Simulation summary

[HSE06 hybrid DFT] TlCdRhCl6 (space group P312), +1% biaxial strain in the (10-10) plane, other dimensions held: mean distance to the nearest neighbour = 2.483 Å, shortest distance from Tl to its first shell of neighbours = 3.276 Å, longest distance from Tl to its first shell of neighbours = 3.297 Å
[r2SCAN meta-GGA] hexagonal Hf3W3Ge2Si (space group P-62m), fixed Ti3W3Ge2Si cell: mean distance to the nearest neighbour = 2.569 Å, mean distance from the Hf site to its 13 nearest neighbours = 2.897 Å
[r2SCAN meta-GGA] MoNbAl2 (space group P4/mmm), on the lattice of TiNbAl2: mean distance to the nearest neighbour = 2.817 Å, mean distance from the Mo site to its 12 nearest neighbours = 2.845 Å
[r2SCAN meta-GGA] rhombohedral Nb2CuC (space group R-3m), fixed Nb2AuC cell: mean distance to the nearest neighbour = 2.373 Å, mean distance from the Cu site to its 12 nearest neighbours = 3.027 Å